Computed values

hydrogenated amorphous silicon carbonitride (a-SiCN:H, 39 at.% H, Si36N22C28H54 cell), reaction Si-C + HCl → Si-Cl + H-C of one molecule with one Si-C bond, at one 1.91 Å bond picked as typical, with the attacked Si bonded to 1 N and 3 C, and the leaving C to 4 Si at angles of 99°, 102° and 108° to the bond, before the molecule comes by r2SCAN+rVV10 (remark: the glass is a bond-switching model) → QTAIM charge of the attacked Si center 2.85 e, Bader charge q(C) of the leaving atom -2.76 e
hydrogenated amorphous silicon nitride (SiN:H) with 20% H (modelled as Si44N62H26), reaction Si-N + H2S → Si-SH + H-N of one molecule with one Si-N bond, at one 1.79 Å bond picked for a low transition state, for a low product and as typical, with the attacked Si bonded to 1 H and 3 N, and the leaving N to 1 H and 2 Si at angles of 109° and 136° to the bond, with the molecule beside it, before it reacts by r2SCAN+rVV10 (remark: the glass is a bond-switching model) → QTAIM charge of the attacked Si center 2.99 e, Bader charge q(N) of the leaving atom -1.97 e, QTAIM charge of the molecule's S atom -0.11 e, Bader charge of the transferred hydrogen 0.03 e
organosilicate glass (SiCOH) with 25% of the bridging O atoms replaced by CH2 (Si32C16O48H32 supercell), reaction Si-O + HF → Si-F + H-O of one molecule with one Si-O bond, post-reaction structure for a 1.63 Å scissile bond chosen as representative, where the attacked silicon had 4 O ligands and the leaving oxygen bound 2 Si at 144° to the bond by r2SCAN+rVV10 (remark: the glass is a bond-switching model) → QTAIM charge of the attacked Si center 3.28 e, Bader charge q(O) of the leaving atom -1.49 e, QTAIM charge of the molecule's F atom -0.86 e, Bader charge of the transferred hydrogen 0.67 e
amorphous Si2N2O, reaction Si-O + HF → Si-F + H-O of one molecule with one Si-O bond, at one 1.64 Å bond picked as typical, with the attacked Si bonded to 1 O and 3 N, and the leaving O to 2 Si at an angle of 122° to the bond, before the molecule comes by r2SCAN+rVV10 (remark: a learned potential made the glass) → QTAIM charge of the attacked Si center 3.11 e, Bader charge q(O) of the leaving atom -1.64 e
H-containing amorphous SiOCN (11 at.% H, simulated as Si40O40N18C10H14), reaction Si-N + H2O → Si-OH + H-N of one molecule with one Si-N bond, at one 1.73 Å bond picked as typical, with the attacked Si bonded to 2 O, 1 N and 1 C, and the leaving N to 3 Si at angles of 116° and 118° to the bond, before the molecule comes by r2SCAN+rVV10 (remark: the glass is a bond-switching model) → QTAIM charge of the attacked Si center 3.09 e, Bader charge q(N) of the leaving atom -2.32 e
organosilicate glass (SiCOH) with CH3/Si = 2/3 (Si27C18O45H54 model), reaction Si-O + H2O → Si-OH + H-O of one molecule with one Si-O bond, transition state for one representative 1.62 Å bond, attacked Si coordinated to 3 O and 1 C, leaving O coordinated to 2 Si at 150° to that bond by r2SCAN+rVV10 (remark: the glass is a bond-switching model) → QTAIM charge of the attacked Si center 3.14 e, Bader charge q(O) of the leaving atom -1.53 e, QTAIM charge of the molecule's O atom -1.40 e, Bader charge of the transferred hydrogen 0.66 e
amorphous SiO2 (OH/Si = 1/6, modeled as Si36O75H6), reaction Si-O + H2 → Si-H + H-O of one molecule with one Si-O bond, at one 1.63 Å bond picked for a low product, with the attacked Si bonded to 4 O, and the leaving O to 2 Si at an angle of 125° to the bond, at the transition state by r2SCAN+rVV10 (remark: the glass is a bond-switching model) → QTAIM charge of the attacked Si center 3.21 e, Bader charge q(O) of the leaving atom -1.55 e, atoms-in-molecules (AIM) net charge of the molecule's attacking hydrogen -0.61 e, Bader charge of the transferred hydrogen 0.56 e
OSG (SiCOH) with one methyl group per three Si atoms (modeled as Si30C10O55H30), reaction Si-O + NH3 → Si-NH2 + H-O of one molecule with one Si-O bond, post-reaction structure for a 1.61 Å scissile bond chosen as representative, where the attacked silicon had 4 O ligands and the leaving oxygen bound 2 Si at 132° to the bond by r2SCAN+rVV10 (remark: the glass is a bond-switching model) → QTAIM charge of the attacked Si center 3.24 e, Bader charge q(O) of the leaving atom -1.52 e, QTAIM charge of the molecule's N atom -1.62 e, Bader charge of the transferred hydrogen 0.65 e
amorphous phase of Hf2Si2O5N2, reaction Si-O + H2O → Si-OH + H-O of one molecule with one Si-O bond, at the top of the reaction barrier for one typical bond of 1.59 Å, first shell of 4 O around the attacked Si and 1 Si + 1 Hf around the departing O, whose bond angle is 129° by r2SCAN+rVV10 (remark: a learned potential made the glass; the attacked bond doesn't fully break) → QTAIM charge of the attacked Si center 3.24 e, Bader charge q(O) of the leaving atom -1.43 e, QTAIM charge of the molecule's O atom -1.43 e, Bader charge of the transferred hydrogen 0.61 e
amorphous phase of SiO2, reaction Si-O + H2O → Si-OH + H-O of one molecule with one Si-O bond, initial state with the molecule next to one representative site: d(Si–O) = 1.63 Å, ∠Si–O–Si = 126°, attacked Si neighbors 4 O, leaving O neighbors 2 Si by r2SCAN+rVV10 (remark: a learned potential made the glass) → QTAIM charge of the attacked Si center 3.26 e, Bader charge q(O) of the leaving atom -1.63 e, QTAIM charge of the molecule's O atom -1.25 e, Bader charge of the transferred hydrogen 0.62 e
silicon-rich hydrogenated amorphous silicon nitride (SiN:H) with 13% H (modelled as Si52N56H16), reaction Si-N + HF → Si-F + H-N of one molecule with one Si-N bond, at one 1.71 Å bond picked as typical, with the attacked Si bonded to 1 H and 3 N, and the leaving N to 3 Si at angles of 115° and 118° to the bond, with the molecule beside it, before it reacts by r2SCAN+rVV10 (remark: the glass is a bond-switching model) → QTAIM charge of the attacked Si center 2.99 e, Bader charge q(N) of the leaving atom -2.33 e, QTAIM charge of the molecule's F atom -0.81 e, Bader charge of the transferred hydrogen 0.69 e
amorphous SiOₓ with x = 1.75 (modelled as Si40O70), reaction Si-O + H2O → Si-OH + H-O of one molecule with one Si-O bond, at one 1.62 Å bond picked as typical, with the attacked Si bonded to 4 O, and the leaving O to 2 Si at an angle of 125° to the bond, at the transition state by r2SCAN+rVV10 (remark: the glass is a bond-switching model; the highest of 2 saddles) → QTAIM charge of the attacked Si center 3.27 e, Bader charge q(O) of the leaving atom -1.54 e, QTAIM charge of the molecule's O atom -1.38 e, Bader charge of the transferred hydrogen 0.65 e
amorphous Si-O-C network in which 9% of the atoms are C and none are H (model stoichiometry Si42C10O64), reaction Si-O + HF → Si-F + H-O of one molecule with one Si-O bond, initial state with the molecule next to one representative site: d(Si–O) = 1.63 Å, ∠Si–O–Si = 134°, attacked Si neighbors 4 O, leaving O neighbors 2 Si by r2SCAN+rVV10 (remark: the glass is a bond-switching model) → QTAIM charge of the attacked Si center 3.26 e, Bader charge q(O) of the leaving atom -1.63 e, QTAIM charge of the molecule's F atom -0.79 e, Bader charge of the transferred hydrogen 0.75 e
hydrogenated amorphous silicon, with 10% H (modelled as H12Si108), reaction Si-H + HF → Si-F + H2 of one molecule with one Si-H bond, at one 1.5 Å bond picked as typical, with the attacked Si bonded to H at 1.50, Si at 2.30, Si at 2.30 and Si at 2.36 Å, and the leaving H to 1 Si, at the transition state by r2SCAN+rVV10 (remark: a learned potential made the glass) → QTAIM charge of the attacked Si center 0.42 e, Bader charge q(H) of the leaving atom -0.45 e, QTAIM charge of the molecule's F atom -0.77 e, Bader charge of the transferred hydrogen 0.41 e
a-SiC:H with 42 at.% H (modeled as Si40C44H60), reaction Si-C + H2O → Si-OH + H-C of one molecule with one Si-C bond, at one 1.9 Å bond picked for a low transition state, with the attacked Si bonded to 4 C, and the leaving C to 4 Si at angles of 86°, 121° and 122° to the bond, at the transition state by r2SCAN+rVV10 (remark: the glass is a bond-switching model) → QTAIM charge of the attacked Si center 2.80 e, Bader charge q(C) of the leaving atom -2.56 e, QTAIM charge of the molecule's O atom -1.34 e, Bader charge of the transferred hydrogen 0.44 e
phosphosilicate glass (P/Si molar ratio 0.125, simulated as Si32P4O74), reaction Si-O + NH3 → Si-NH2 + H-O of one molecule with one Si-O bond, initial state with the molecule next to one representative site: d(Si–O) = 1.6 Å, ∠Si–O–Si = 161°, attacked Si neighbors 4 O, leaving O neighbors 2 Si by r2SCAN+rVV10 (remark: the glass is a bond-switching model) → QTAIM charge of the attacked Si center 3.27 e, Bader charge q(O) of the leaving atom -1.63 e, QTAIM charge of the molecule's N atom -1.19 e, Bader charge of the transferred hydrogen 0.40 e
fluorosilicate glass (SiOF) with 7% F (modelled as Si36F8O68), reaction Si-F + H2O → Si-OH + HF of one molecule with one Si-F bond, at one 1.59 Å bond picked for a low transition state, with the attacked Si bonded to 1 F and 3 O, and the leaving F to 1 Si, with the molecule beside it, before it reacts by r2SCAN+rVV10 (remark: the glass is a bond-switching model) → QTAIM charge of the attacked Si center 3.28 e, Bader charge q(F) of the leaving atom -0.85 e, QTAIM charge of the molecule's O atom -1.24 e, Bader charge of the transferred hydrogen 0.63 e
OSG (SiCOH) with one methyl group per Si atom (modeled as Si22C22O33H66), reaction Si-O + HBr → Si-Br + H-O of one molecule with one Si-O bond, at one 1.65 Å bond picked for a low product, with the attacked Si bonded to 3 O and 1 C, and the leaving O to 2 Si at an angle of 128° to the bond, in the product by r2SCAN+rVV10 (remark: the glass is a bond-switching model) → QTAIM charge of the attacked Si center 3.02 e, Bader charge q(O) of the leaving atom -1.46 e, QTAIM charge of the molecule's Br atom -0.71 e, Bader charge of the transferred hydrogen 0.63 e
amorphous phase of Al2SiO5, reaction Si-O + H2O → Si-OH + H-O of one molecule with one Si-O bond, at one 1.61 Å bond picked for a low transition state, with the attacked Si bonded to 4 O, and the leaving O to 1 Si and 1 Al at an angle of 122° to the bond, before the molecule comes by r2SCAN+rVV10 (remark: a learned potential made the glass) → QTAIM charge of the attacked Si center 3.24 e, Bader charge q(O) of the leaving atom -1.62 e
hydrogenated amorphous silicon carbonitride (a-SiCN:H, 21 at.% H, Si46N32C26H28 cell), reaction Si-H + HF → Si-F + H2 of one molecule with one Si-H bond, at one 1.49 Å bond picked as typical, with the attacked Si bonded to H at 1.49, N at 1.87, C at 1.88 and C at 1.98 Å, and the leaving H to 1 Si, at the transition state by r2SCAN+rVV10 (remark: the glass is a bond-switching model) → QTAIM charge of the attacked Si center 2.78 e, Bader charge q(H) of the leaving atom -0.48 e, QTAIM charge of the molecule's F atom -0.78 e, Bader charge of the transferred hydrogen 0.43 e
amorphous La2Si2O7, reaction Si-O + H2O → Si-OH + H-O of one molecule with one Si-O bond, at one 1.59 Å bond picked for a low transition state, with the attacked Si bonded to 4 O, and the leaving O to 1 Si and 2 La at angles of 105° and 141° to the bond, in the product by r2SCAN+rVV10 (remark: a learned potential made the glass; other bonds change too; the attacked bond doesn't fully break) → QTAIM charge of the attacked Si center 3.23 e, Bader charge q(O) of the leaving atom -1.45 e, QTAIM charge of the molecule's O atom -1.46 e, Bader charge of the transferred hydrogen 0.64 e
Si30B8O72 glass (a borosilicate with cation ratio B:Si = 4:15), reaction Si-O + HF → Si-F + H-O of one molecule with one Si-O bond, initial state with the molecule next to one representative site: d(Si–O) = 1.61 Å, ∠Si–O–Si = 148°, attacked Si neighbors 4 O, leaving O neighbors 2 Si by r2SCAN+rVV10 (remark: the glass is a bond-switching model) → QTAIM charge of the attacked Si center 3.28 e, Bader charge q(O) of the leaving atom -1.63 e, QTAIM charge of the molecule's F atom -0.78 e, Bader charge of the transferred hydrogen 0.74 e